Formula; Symmetry; Theory; Result
MgCdS2; Pmc21; AM05; formation enthalpy -1.0 eV atom⁻¹
K2TaBr6; Fm-3m; MS2; N(E) within ~0.2 eV of EF 0.996 states/eV per atom
MnFeIr2Co2In2; P-4m2; r2SCAN meta-GGA; calculated band-gap energy 0.0 eV
CrFe2Ni9; P4/mmm; DFT (PBEsol); volume per atom 11 Å3/atom